DFT results

When SiH2I* → SiH2* + I* on the Si-terminated Mo3Si(110) surface is calculated with harmonic transition-state theory on RPBE//rev-vdW-DF2, the log10 of the forward rate constant in s⁻¹ at 200 °C is 10.4, the log10 of the forward rate constant in s⁻¹ at 300 °C is 10.8, the log10 of the forward rate constant in s⁻¹ at 400 °C is 11.1 and the log₁₀(k_−1/s⁻¹), reverse step, per site with θ = 1 for each reacting adsorbate, T = 300 °C is 7.6.
We ran PBEsol on HSE06 geometries on Ga_Si-V_Si in Si (charge 0, spin 1/2, about Cs symmetry, nucleus: Si with 4 Si at 2.36 Å, 5.91 Å from the atom with the most spin, mean of 2 alike) (remark: the isotropic part lacks core polarization) and found that its ²⁹Si isotropic hf coupling (A_xx + A_yy + A_zz)/3 is -13.1 MHz and its axial component b of the ²⁹Si hyperfine tensor (A∥ = a + 2b) is -1.91 MHz.
We ran B2GP-PLYP-D3(BJ)//ωB97X-D3(BJ) on the gas-phase dissociation IrCp(CO)(OH2) → IrCp(OH2) + CO (remark: not checked against measurements; a ground state's spin is unsure) and found that its BDE(0 K) is 3.17 eV.
When a free pair of neutral potassium and hafnium atoms (classical trajectories on the repulsive branch of the lowest potential curve found, at the stated c.m. energy) is calculated with scalar-relativistic ωB97M-V (remark: not checked against measurements), the σ_MT(E = 100 eV) is 4.37 Å², the σ_MT(E = 300 eV) is 2.63 Å², the σ_MT(E = 1000 eV) is 1.40 Å² and the σ_MT(E = 3000 eV) is 0.730 Å².
We ran B3LYP-D4/C-PCM with no outer waters on the aqueous species Ga(H2P2O7)(H2O)4⁺ (octahedral, singlet, ligand bound by 2 phosphoryl O, protonated at phosphoryl O ×2; ligand, in any protonation state: pyrophosphate) and found that its shortest bond length from Ga to the ligand's phosphoryl O is 1.929 Å, its longest bond length from Ga to the ligand's phosphoryl O is 1.941 Å, its minimum Ga–O(H2O) bond distance is 2.018 Å and its longest Ga–water bond distance is 2.035 Å.
We ran r2SCAN+rVV10 on Li-site Sc at the (11-20) 180° domain boundary in R3c LiNbO3 (for the Y wall, with a charge-+2 defect at (0.25, 0.25, 0.25) in rhombohedral coordinates of the non-polar parent and a wall defect density of 1 per 82 Å²) (remark: not checked against measurements; uncorrected for its images' field, which can attract the wall) and found that its E_b to the domain wall (positive if attractive) is 0.021 eV and its defect energy offset between the two domains, magnitude is 0.000 eV.
We ran ωB97M-V//PBE0-D3(BJ) on the gas-phase reaction Ti(SiH3)4 → Ti(SiH3)3 + SiH3 (remark: not checked against measurements; a species has a lower, rearranged form) and found that its bond dissociation enthalpy at 298 K is 151.2 kJ/mol, its free energy change ΔG for the reaction at 298 K, 1 bar is 104 kJ/mol, its free energy change ΔG for the reaction at 500 K, 1 bar is 70 kJ/mol and its free energy change ΔG for the reaction at 700 K, 1 bar is 36 kJ/mol.
When a-InGaZnO4 (cooling rate 270 K/ps) (defect-free) is calculated with HSE06 on r2SCAN geometries (remark: such values missed their lab check, which had only other elements; a learned potential made the glass), the ¹¹⁵In C_Q magnitude averaged over sites and over 8 quenched models is 223 MHz, the ¹¹⁵In ⟨abs(C_Q)⟩ (min over 8 quenched cells) is 208 MHz, the average absolute indium-115 quadrupole coupling constant C_Q (largest of 8 quenched samples) is 239 MHz and the scatter (1σ) of the mean size of the quadrupole coupling C_Q of ¹¹⁵In (over 8 quenched samples) is 12 MHz.
When cerium-doped HfO2 in the polar Pca2_1 phase, Ce on 6.25% of cation sites ((001)-oriented film at -3% epitaxial strain, biaxial, one Hf30Ce2O64 special quasirandom structure, uniform switching in which polar layers become spacers and vice versa) is calculated with HSE06 on r2SCAN+rVV10 geometries, the calculated energy band gap (at the transition state) is 4.29 eV.
We ran r2SCAN on defect complex of Al_Zn and H near the interface of amorphous Al2O3 on amorphous InGaZn4O7 (d_int = 6.7 Å (in a-InGaZn4O7, from interface #1)) (remark: one site in one model; not checked against measurements) and found that its binding energy versus interstitial H 6.9 Å into amorphous InGaZn4O7, positive if bound, p-type limit with E_F at the a-InGaZn4O7 VBM is -0.29 eV, its binding energy (positive if bound) relative to interstitial H 6.9 Å into the amorphous InGaZn4O7, Fermi level at mid-gap of amorphous InGaZn4O7 is -0.29 eV and its binding energy (positive if bound) relative to interstitial H 6.9 Å into the amorphous InGaZn4O7, Fermi level at the CBM of amorphous InGaZn4O7 is -0.29 eV.
When the reaction cyclo[CCHCHCHCHCH]* → CHCHCHCHCHC* on Si-terminated C49-TiSi2(021) (axes a < c < b) is calculated with rev-vdW-DF2 (remark: this method missed its lab check), the E_a from the adsorbed reactant is 1.13 eV.
We ran rev-vdW-DF2//r2SCAN+rVV10 on the reaction Hf* + 4 F* + CF3COOH(g) → Hf vacancy + HfF3(CF3COO)(g) + HF(g) at a top Hf atom (originally bonded to 6 F) on HfF4 surface with (100) orientation (simulation cell with a 1.52 nm² cross-section parallel to the surface) (remark: r2SCAN+rVV10 missed its lab check on which materials etch) and found that its overall ΔE per removed atom is 3.00 eV.
When the reaction Al(OCH3)2* + F* + Si(CH3)3(OCH3)(g) → Al(OCH3)3* + SiF(CH3)3(g) at a top Al atom (originally bonded to 3 O and 3 F) on surface-fluorinated α-Al2O3(0001), 15.3 F nm⁻² (simulation cell with a 1.37 nm² cross-section parallel to the surface) is calculated with ωB97M-V//r2SCAN+rVV10 (remark: not checked against measurements; a state may be metastable), the ΔE_uptake of the ligand is -0.13 eV.
When wurtzite ZnO with Mg on 58.3% of the cation sites (stress-free, one quasi-random Mg28Zn20O48 cell) is calculated with r2SCAN+rVV10, the volume per cation is 23.43 Å^3, the c/a axial ratio is 1.574 and the mean u parameter is 0.3867.
When bis(diethylamino)silane adsorbed on clean Ru(0001) surface (cell footprint 1.57 nm²) is calculated with optB88-vdW//r2SCAN+rVV10 (remark: not checked against measurements), the non-dissociative adsorption energy (negative if bound) is -1.36 eV.
We ran ωB97M-V//ωB97X-D3(BJ) on the gas-phase ion-pair formation e⁻ + Si(nPr)F3 → SiF3⁻ + nPr⁺ (rearranged) + e⁻ (remark: not checked against measurements) and found that its thermochemical threshold at 0 K is 8.81 eV.
We ran scalar-relativistic Hartree-Fock on a free pair of neutral helium and silver atoms (lowest electronic state found, relative to the separated-atom limit) (remark: not checked against measurements) and found that its interaction energy at a separation of 1.3 Å is 5.353 eV, its interaction energy at a separation of 1.4 Å is 3.655 eV, its interaction energy at a separation of 1.5 Å is 2.557 eV, its interaction energy at a separation of 1.6 Å is 1.836 eV, its interaction energy at a separation of 1.8 Å is 1.019 eV and its interaction energy at a separation of 2 Å is 0.611 eV.
We ran r2SCAN+rVV10 on Y,Ta-codoped polar orthorhombic ZrO2 (Pca2₁) with 6.25% Y and 6.25% Ta on the cation sites (0 GPa, Zr28Y2Ta2O64 quasirandom supercell, single configuration) (remark: not checked against measurements) and found that its bulk modulus K (VRH) is 207 GPa and its shear modulus (Voigt–Reuss–Hill average) is 107 GPa.
We ran rev-vdW-DF2 on the reaction O2* → 2 O* on Ru/Si-terminated CsCl-type RuSi(110) (remark: this method missed its lab check; it probably has a faster way to split; no saddle was found on the path) and found that its maximum energy along the proposed reaction path, relative to the adsorbed reactant is 0.00 eV and its E_max(proposed path) − E(gas-phase reactant) is -1.60 eV.
We ran r2SCAN+rVV10 on H2S at the H-terminated 4H-SiC(000-1) surface, one H atom per topmost C (molecular adsorbate, areal density 1.02 nm⁻²) and found that its net QTAIM charge of the adsorbate is 0.00 e and its adsorption-induced vacuum level shift is 0.38 eV.
We ran PBEsol on a (001) superlattice of rutile TiO2 and GeO2 (1 and 1 cation planes in turn, stress-free, space group Cmmm, the ideal rutile cell's axes a ≤ b, single domain at 0 K and fixed strain) (remark: the same calculation in r2SCAN+rVV10 missed its lab check; undoped rutile TiO2 comes out much too soft) and found that its smallest principal static dielectric constant ε_s,min is 26.7, its intermediate principal component of the diagonalized static dielectric tensor is 38.1 and its max. principal static k-value is 179.
When In_i in a-SiCN:H ([H] = 39 at.%) (defect charge 0, energetically preferred site of each cell, arithmetic mean over cells) is calculated with HSE06 on r2SCAN geometries (remark: not checked against measurements; the glass is a bond-switching model), the insertion energy relative to an isolated In atom is -0.43 eV.
We ran r2SCAN on an In atom (with a share of the trapped electrons; neighbours O at 2.17, 2.21 and 2.27 Å; nearest metal In at 2.89 Å; 3.73 Å from the defect) at interstitial H (charge -1; as a hydroxyl; nearest metals Zn at 2.4 Å, Zn at 2.4 Å, Ga at 2.5 Å, Zn at 2.6 Å and Ga at 2.8 Å) in amorphous 4:2:3 indium-gallium-zinc oxide (remark: not checked against measurements; a learned potential made the glass; it may ionize in a larger cell; metals trap two of the electrons, and in HSE06 such forms are almost never as stable as charge +1; without the cell's charged background, about 0.2 eV higher per unit of positive charge; with the core hole its sign may differ) and found that its In 1s XPS binding energy shift (initial-state approximation) referenced to the mean of all In sites in the defect-free film is 0.56 eV and its In 1s binding energy shift in the initial-state approximation, relative to the same atom without the defect is 0.01 eV.
We ran HSE06 + Boltzmann transport with a constant mean free path on gamma-TiH in P42/mmc (r2SCAN-relaxed structure) (remark: the same calculation in r2SCAN missed its lab check; the lattice has imaginary phonons at 295 K in one or more functionals; a component's sign depends on the scattering that is assumed; so anisotropic that a polycrystal's value can lie far from the mean) and found that its ordinary Hall coefficient for B ∥ a and ω_cτ ≪ 1 at 295 K (R_H < 0 for electrons) is 1.30 ×10⁻¹⁰ m³/C, its ordinary part of the weak-field Hall coefficient at 295 K for H//c (R_H < 0 if electron-like) is 5.77 ×10⁻¹⁰ m³/C and its 295 K ordinary Hall coeff. (low field, avg. over directions, − for electrons, + for holes) is 2.79 ×10⁻¹⁰ m³/C.